{"formula": "MgIn6Sn2", "sg": "No. 164", "case": "(11-20) slab, slab thickness = 10.3 Å", "xc": "optB88-vdW", "remark": "doubtful: it includes the strain energy of another functional's geometry", "surface energy per unit area [J m⁻²]": 0.41}
{"formula": "ZrSn3S4Se4", "sg": "Cm", "xc": "DFT (r2SCAN)", "a-axis length [Å]": 13.00, "unit cell dimension b [Å]": 7.589, "lattice constant c [Å]": 7.564}
{"formula": "SnGe2Si5", "sg": "No. 111", "xc": "hybrid DFT (HSE06)", "theoretical max. energy gap near EF [eV]": 0.717, "theoretical HOMO-LUMO energy gap ΔEHL [eV]": 0.717}
{"formula": "NiWP2", "sg": "P63/mmc", "case": "(10-10) surface, 11.5 Å film", "xc": "DFT (r2SCAN)", "vacuum work function [eV]": 5.07}